Computed values

| formula | space group | case | theory | remark | result |
|---|---|---|---|---|---|
| gaseous Cr(CO)4(SMe2) | - | name: tetracarbonyl(dimethyl sulfide)chromium | binary-encounter-Bethe (BEB) theory on Hartree-Fock orbitals with an ωB97M-V threshold | not checked against measurements; its ionization threshold is unsure | ionization rate constant K_iz for Maxwellian electrons at T_e = 2 eV 1e-15 m³/s; ionization rate constant K_iz for Maxwellian electrons at T_e = 3 eV 5.5e-15 m³/s; ionization rate constant K_iz for Maxwellian electrons at T_e = 5 eV 2.9e-14 m³/s; ionization rate constant K_iz for Maxwellian electrons at T_e = 10 eV 1.4e-13 m³/s |
| 4H-SiC | - | Si-on-C antisite defect complexed with B incorporated on the C sublattice, 4H polytype, charge -1, on the C site with 4 Si at 1.89 Å, atom: Si with 4 Si at 2.14 to 2.15 Å, part of the defect | HSE06 ΔSCF on r2SCAN geometries | such values missed their lab check; the frozen core may make Si's shifts 10 to 20% too large | Si 2p core-level shift with respect to the site-averaged pristine bulk value -3.57 eV |
| wurtzite GaN | P63mc | Be on Ga's site next to a vacancy of Ga, charge -1, spin 3/2, about C1 symmetry, nucleus: N with 3 Ga at 1.92 to 1.93 Å, 3.62 Å from the atom with the most spin, mean of 2 alike | DD-PBE0 on HSE06 geometries | - | a_iso(¹⁴N) 10.9 MHz; dipolar hyperfine coupling T of ¹⁴N (A∥ = A_iso + 2T) 12.0 MHz; C_Q(¹⁴N) 3.72 MHz; spin density integrated over the atom's Voronoi cell 0.783 electrons |
| gaseous GaMe2Cl | - | name: chlorodimethylgallium | G0W0@ωB97X-D3(BJ)//ωB97X-D3(BJ) | not checked against measurements | binding energy of the occupied level numbered 2 from the HOMO, degenerate sets counted once 11.3 eV; binding energy of the occupied level numbered 3 from the HOMO, degenerate sets counted once 11.5 eV; binding energy of the occupied level numbered 4 from the HOMO, degenerate sets counted once 11.6 eV; binding energy of the occupied level numbered 5 from the HOMO, degenerate sets counted once 14.4 eV; binding energy of the occupied level numbered 6 from the HOMO, degenerate sets counted once 14.6 eV; binding energy of the occupied level numbered 7 from the HOMO, degenerate sets counted once 22.3 eV |
| WSe₂ | - | primary knock-on tungsten atom, 2H, 6-fold Se-coordinated, 150 atoms at 0 K, r2SCAN+rVV10 cell, knock-on direction ~3° off [101̄0], 65° off a bond direction, 1.5 Å miss distance to the W atom 2.9 Å downstream, E_PKA = 29.7 eV, one trajectory | r2SCAN molecular dynamics | - | primary knock-on atom (PKA) kinetic energy E_k at a simulation time of 1057.03 fs 0.13 eV |
| one Ne atom on free-standing monolayer 1H-MoS2 with a vacancy of one Mo and all its six S neighbours | - | - | r2SCAN+rVV10 | the empty opening is metastable | vibrational zero-point correction to the saddle-point energy for permeation, measured from the free gas 0.017 eV |
| extra Sn atom in H-free amorphous silicon oxycarbide with 9% C | - | defect charge 0, ensemble average over cells | r2SCAN | not checked against measurements; the glass is a bond-switching model; a lower path may be missing | migration barrier over 10 Å from the lowest-energy site 3.31 eV |
| intermediate species in the gas-phase formation of Sc(SiBrF₂)Br₂ from ScBr₃ and SiF₂ via insertion | - | 2S+1 = 1, both reactant-side and product-side bonds present | PBE0-D3(BJ)//ωB97X-D3(BJ) | not checked against measurements | enthalpy at 298 K with respect to the infinitely separated reactants -97.9 kJ/mol |
| gaseous Mo(cod)(CO)3 | - | name: tricarbonyl(1,5-cyclooctadiene)molybdenum | G0W0@ωB97X-D3(BJ)//ωB97X-D3(BJ) | not checked against measurements | binding energy of the occupied level numbered 25 from the HOMO, degenerate sets counted once 22.6 eV; binding energy of the occupied level numbered 26 from the HOMO, degenerate sets counted once 24.8 eV; binding energy of the occupied level numbered 27 from the HOMO, degenerate sets counted once 26.4 eV; binding energy of the occupied level numbered 28 from the HOMO, degenerate sets counted once 33.3 eV |
| nitrogen occupying interstitial sites at the (011) twin boundary of MnP-structured NiSi | - | 1.51 at/nm² of solute | PBEsol | not checked against measurements | segregation energy relative to the equivalent site in bulk NiSi (negative if bound), most stable site -0.42 eV |
| amorphous Ga-Zn oxide (Ga:Zn = 2:1) | - | Zn atom (bonded to 3 O; to 4 O without the defect; 2.57 Å from the defect) at an O vacancy with one H 2.8 Å away (charge -1; as H on metal; the missing O was bonded to 2 Ga and 1 Zn; the metals nearest to the vacant site are Ga at 1.5 Å, Ga at 1.5 Å, Zn at 2.6 Å, Ga at 3.5 Å and Zn at 3.5 Å) | LAK on r2SCAN geometries | such values missed their lab check; a learned potential made the glass; metals trap two of the electrons | ⁶⁷Zn quadrupolar coupling constant C_Q 52.3 MHz |
| polar orthorhombic (Pca21) ZrO₂ with La on 6.25% of the cation sites and F on 3.12% of the anion sites | - | stress-free, one Zr₃₀La₂O₆₂F₂ SQS, homogeneous ferroelectric reversal along the tetragonal-mediated path | LDA | the same calculation in r2SCAN+rVV10 missed its lab check; real films switch at far lower fields | intrinsic switching field from the maximum slope of the energy path, forward 7.5 MV/cm; intrinsic coercive field from the maximum slope of the switching path, backward 7.1 MV/cm |
| uncoated wurtzite-phase ZnO (101̄0) | - | ordered monolayer of the sulfonic acid C8H18O3S (R-SO3H → RSO3* + H*, R = octyl, H* on a surface anion), 3.98 molecules/nm², 2 per cell | optB88-vdW on rev-vdW-DF2 geometries | this kind of calculation missed its lab check; such changes were mostly too negative | surface-dipole contribution to the work function change on coating (vacuum-level step, no band bending) -0.11 eV |
| clean Cu₂O(111) | - | etch step Cl2(g) → 2 Cl (each on 1 Cu), with the surface's Cu-Cu formed, and Cu-Cu and Cu-Cu parted (Cl2 breaking its Cl-Cl bond), supercell cross-section 1.24 nm² | r2SCAN+rVV10 | not checked against measurements; the surface is metastable, as it has a lower form | relative energy of the product (separated reactants = 0) -4.38 eV |
| surface reaction SiH₄* → SiH₃* + H* on silicon-terminated CoSi₂(111) precovered with 1.8 PF₃/nm² | - | cell cross-section 1.12 nm^2 | RPBE//rev-vdW-DF2 | - | reverse activation barrier from the separately adsorbed products 1.32 eV; apparent activation energy relative to the gas-phase reactant 0.76 eV |
| bare tetragonal SrTiO3(001), TiO2-ended | - | ordered monolayer of the amine C10H6F17N (R-NH2 → RNH2*, R = 1H,1H,2H,2H-perfluorodecyl), 1.65 molecules/nm², 1 per cell | BEEF-vdW on rev-vdW-DF2 geometries | not checked against measurements | grafting energy per molecule from the vapour onto the ungrafted surface (favourable when negative) -1.75 eV |